DFT results

According to HSE, B on Se's site in free-standing monolayer InSe (remark: the defect holds the carrier little better than the perfect sheet does; such values missed their lab check) has an E(2+/+) - E_VBM of -0.42 eV, an E_CBM - E(2+/+) of 2.69 eV and a vacuum-aligned ε(+2/+1) of -6.85 eV.
According to DD-r2SCAN, a N substitutional on O paired with a vacancy on the O sublattice (N_{O}–V_{O}) in monoclinic zirconia (energetically preferred configuration in each charge state) (remark: not checked against measurements) has an E(+/0) - E_VBM of 4.34 eV, a pressure derivative of the (+1/0) level position above the valence-band maximum of 0 meV/GPa and a pressure coefficient of EC − ε(+1/0) of 2 meV/GPa.
At the r2SCAN with HSE06 band edges level, Mg in an interstitial position (Mgᵢ) in gallium phosphide (remark: a lower state may be missing) shows an E(2+/0) - E_VBM of 1.74 eV and an E_CBM - E(2+/0) of 0.52 eV.
At the HSE06 + a hydrogenic model with r2SCAN's band mass level, a Zr substitutional on Ga (Zr_{Ga}) in gallium nitride (remark: less sure for a partly filled d or f shell; the host's gap may be too narrow; this method missed its lab check) shows an E(+/0) - E_VBM of 3.19 eV and an E_CBM - E(+/0) of 0.03 eV.
According to r2SCAN with HSE06 band edges, Si in an interstitial position (Siᵢ) in germanium (remark: an unsure finite-size correction; a charge may not be stable; a lower state may be missing; spin-orbit coupling matters here, and is left out; this method missed its lab check) has an E(2+/0) - E_VBM of 0.25 eV and an E_CBM - E(2+/0) of 0.51 eV.
At the HSE level, Se monovacancy in a free-standing GaSe monolayer (remark: such values missed their lab check) shows an E(+/0) - E_VBM of 0.41 eV, an E_CBM - E(+/0) of 2.44 eV, a vacuum-aligned ε(+1/0) of -5.90 eV, an E(0/-) - E_VBM of 2.22 eV, an E_CBM - E(0/-) of 0.62 eV and a vacuum-aligned ε(0/-1) of -4.09 eV.
At the r2SCAN+rVV10 + SOC level, an adatom of O on free-standing monolayer 1T-SnS2 (remark: the same atoms are lower as another defect; such values missed their lab check) shows an E(2+/0) - E_VBM of -0.02 eV, an E_CBM - E(2+/0) of 1.98 eV and a vacuum-aligned ε(+2/0) of -7.13 eV.
At the r²SCAN level, a Rh substitutional on Hf (Rh_{Hf}) in monoclinic hafnium oxide (space group P2₁/c) (spin-polarized, total moment 2 μB at charge state +1 and 1 μB at charge state 0) (remark: the spin is unsure; this method missed its lab check) shows an E(+/0) - E_VBM of 0.55 eV and an E_CBM - E(+/0) of 4.04 eV.
At the HSE level, Si on an outer site of N in free-standing monolayer MoSi2N4 (remark: a shallow level, mostly set by the cell's size; depends on the cell's size; such values missed their lab check) shows an E(0/-) - E_VBM of 0.44 eV, an E_CBM - E(0/-) of 1.84 eV and a vacuum-aligned ε(0/-1) of -5.36 eV.
At the G₀W₀@r2SCAN + r2SCAN relaxation energies level, As in an interstitial position (Asᵢ) in tetragonal lead titanate (space group P4mm) (remark: a lower state may be missing; an unsure finite-size correction; the host's gap is unsure; not converged with the cell's size; not checked against measurements) shows an E(5+/3+) - E_VBM of 0.92 eV.
At the HSE level, Ir on Si's site in zinc-blende SiGe (space group F-43m) (an ordered alloy, in its lowest form at each charge) (remark: not checked against measurements) shows an E(+/0) - E_VBM of 0.54 eV, a pressure derivative of the (+1/0) level position above the valence-band maximum of -1 meV/GPa and a pressure coefficient of EC − ε(+1/0) of -17 meV/GPa.
At the HSE level, an Al substitutional on Hf paired with a C substitutional on O (Al_{Hf}–C_{O}) in ordered Hf₀.₅Zr₀.₅O₂ (space group Pc) (chemically ordered alloy, most stable configuration at every charge state) (remark: the pair may not be bound; its two charges lie on unlike sites or axes; not checked against measurements) shows an E(0/3-) - E_VBM of 3.58 eV, a pressure derivative of the (0/-3) level position above the valence-band maximum of 6 meV/GPa and a pressure coefficient of EC − ε(0/-3) of 5 meV/GPa.
According to HSE, a Si substitutional on O (Si_{O}) in wurtzite beryllium oxide (space group P6₃mc) (remark: not converged with the cell's size; an unsure finite-size correction; the host's gap may be too narrow) has an E(6+/4+) - E_VBM of 1.92 eV and an E_CBM - E(6+/4+) of 7.64 eV.
According to HSE, B in an interstitial position (Bᵢ) in wurtzite cadmium sulfide (remark: a lower state may be missing; this method missed its lab check) has an E(3+/+) - E_VBM of 1.48 eV, an E_CBM - E(3+/+) of 0.74 eV, an E(+/0) - E_VBM of 2.12 eV and an E_CBM - E(+/0) of 0.11 eV.
According to PBEsol on r2SCAN geometries, an additional cobalt atom in the amorphous TiO₂ matrix (averaged over the lowest-energy site in each cell) (remark: not checked against measurements; a learned potential made the glass) has an E(3+/2+) - E_VBM of 1.29 eV.
According to r2SCAN with HSE06 band edges + a hydrogenic model with r2SCAN's band mass, Ag in an interstitial position (Agᵢ) in 4H-silicon carbide (space group P6₃mc) (remark: a lower state may be missing; less sure for a partly filled d or f shell; the host's gap may be too narrow) has an E(+/0) - E_VBM of 3.09 eV and an E_CBM - E(+/0) of 0.05 eV.
At the HSE level, intralayer S_i in freestanding 1L-WS₂ (2H, biaxial strain ε = +2%) (remark: the carrier is lower when delocalised; the same atoms are lower as another defect; one charge is never the lowest in HSE06 (negative U); an unsure charge correction; such values missed their lab check) shows an E(-/2-) - E_VBM of 2.19 eV, an E_CBM - E(-/2-) of -0.32 eV and a vacuum-aligned ε(-1/-2) of -3.83 eV.
According to HSE, a Si substitutional on Al paired with a native N interstitial (Si_{Al}–Nᵢ) in aluminum nitride (energetically preferred configuration in each charge state) (remark: not checked against measurements) has an E(+/0) - E_VBM of 1.73 eV, a pressure derivative of the (+1/0) level position above the valence-band maximum of -2 meV/GPa and a pressure coefficient of EC − ε(+1/0) of 46 meV/GPa.
According to r2SCAN with HSE06 band edges, Mo in an interstitial position (Moᵢ) in cubic strontium titanate (space group Pm3̄m) (remark: a lower state may be missing; less sure for a partly filled d or f shell; an unsure finite-size correction; the host's gap is unsure) has an E(6+/5+) - E_VBM of 1.67 eV and an E_CBM - E(6+/5+) of 1.66 eV.
At the r2SCAN with HSE06 band edges + a hydrogenic model with r2SCAN's band mass level, Na in an interstitial position (Naᵢ) in zinc selenide (remark: a lower state may be missing; the host's gap may be too narrow) shows an E(+/0) - E_VBM of 2.40 eV and an E_CBM - E(+/0) of 0.02 eV.
At the r2SCAN with HSE06 band edges level, a Mo substitutional on In (Mo_{In}) in cubic indium oxide (at the 24d position, 6 × O at ⟨d⟩ = 2.19 Å) (remark: a lower state may be missing; less sure for a partly filled d or f shell; the host's gap may be too narrow) shows an E(3+/2+) - E_VBM of 1.79 eV, an E_CBM - E(3+/2+) of 0.82 eV, an E(2+/+) - E_VBM of 2.43 eV and an E_CBM - E(2+/+) of 0.18 eV.
At the DD-RSH-CAM + a hydrogenic model with r2SCAN's band mass level, Sn on Ga's site in ZnInGaO4 (space group R3m) (remark: the host's gap may be too wide; this method missed its lab check) shows an E(+/0) - E_VBM of 4.44 eV and an E_CBM - E(+/0) of 0.03 eV.
At the r²SCAN level, Mn on Sn's site in rutile SnO2 (space group P42/mnm) (in its lowest form at each charge) (remark: one charge would lose its carrier to a band; not checked against measurements) shows an E(+/0) - E_VBM of -0.14 eV, a pressure derivative of the (+1/0) level position above the valence-band maximum of -2 meV/GPa and a pressure coefficient of EC − ε(+1/0) of 55 meV/GPa.
According to DD-RSH-CAM, Sb on Al's site in zinc-blende AlAs (space group F-43m) has an E(2+/+) - E_VBM of 1.07 eV, an E_CBM - E(2+/+) of 1.17 eV, an E(+/0) - E_VBM of 1.47 eV and an E_CBM - E(+/0) of 0.76 eV.
At the HSE level, substitutional Al (Al_{C}) in diamond (carbon) (energetically preferred configuration in each charge state) shows an E(0/-) - E_VBM of 0.90 eV, a pressure derivative of the (0/-1) level position above the valence-band maximum of 0 meV/GPa and a pressure coefficient of EC − ε(0/-1) of 5 meV/GPa.
At the DD-RSH-CAM level, W in an interstitial position (Wᵢ) in h-boron nitride (remark: a lower state may be missing; spin-orbit coupling matters here, and is left out; less sure for a partly filled d or f shell; this method missed its lab check) shows an E(0/-) - E_VBM of 6.61 eV and an E_CBM - E(0/-) of 0.12 eV.
According to G₀W₀@r2SCAN + r2SCAN relaxation energies, a C substitutional on O (C_{O}) in cuprous oxide (space group Pn3̄m) (remark: spin-orbit coupling matters here, and is left out; a charge may not be stable; the carriers probably lie mostly on the host's atoms; a doubtful quasiparticle; not converged with the cell's size; not checked against measurements) has an E(2+/+) - E_VBM of -0.18 eV and an E(+/0) - E_VBM of 0.04 eV.
According to HSE, a Re substitutional on Si (Re_{Si}) in sinoite (disilicon dinitride oxide) (remark: spin-orbit coupling matters here, and is left out; less sure for a partly filled d or f shell; the host's gap may be too narrow) has an E(2+/+) - E_VBM of 0.91 eV, an E_CBM - E(2+/+) of 5.68 eV, an E(+/0) - E_VBM of 2.70 eV, an E_CBM - E(+/0) of 3.89 eV, an E(0/-) - E_VBM of 4.50 eV and an E_CBM - E(0/-) of 2.10 eV.
According to G₀W₀@r2SCAN + r2SCAN relaxation energies, a C substitutional on Si (C_{Si}) in zircon-type hafnium silicate (remark: the host's gap may be too narrow; not converged with the cell's size; not checked against measurements) has an E(0/2-) - E_VBM of 6.10 eV.
At the HSE level, a Co substitutional on La (Co_{La}) in hexagonal lanthanum oxide (space group P3̄m1) (energetically preferred configuration in each charge state) (remark: not checked against measurements) shows an E(0/-) - E_VBM of 2.12 eV, a pressure derivative of the (0/-1) level position above the valence-band maximum of 8 meV/GPa and a pressure coefficient of EC − ε(0/-1) of -3 meV/GPa.
At the dielectric-dependent range-separated hybrid r2SCAN level, substitutional defect (CO)_Te in an unsupported 2H-MoTe₂ monolayer (remark: the defect holds the carrier little better than the perfect sheet does; such values missed their lab check) shows an E(-/2-) - E_VBM of 1.88 eV, an E_CBM - E(-/2-) of 0.02 eV and a vacuum-aligned ε(-1/-2) of -3.52 eV.
At the G₀W₀@r2SCAN + r2SCAN relaxation energies level, Zn in an interstitial position (Znᵢ) in cubic dysprosium oxide (remark: a lower state may be missing; the host's gap may be too narrow; not converged with the cell's size; not checked against measurements; 4f levels left out) shows an E(2+/0) - E_VBM of 4.41 eV and an E(0/-) - E_VBM of 5.10 eV.